Calculated properties

With GGA-PBEsol, we obtain for the (101) surface plane of Al₄CuPt (P4/mmm) (thickness t = 10.1 Å) a vacuum work function of 4.12 eV. Calculations on the (001) surface plane of SnBa (Cmcm) (thickness t = 14.2 Å) with MS2 yield a vacuum work function of 3.00 eV.